First-principles data

## Y3FeNi (No. 12)
DFT-LDA results
shear modulus: 20 GPa
Young's modulus (Y): 55 GPa

## TaNb3C4 (R-3m)
r2SCAN meta-GGA results
shear modulus: 219 GPa
Young's modulus (Y): 535 GPa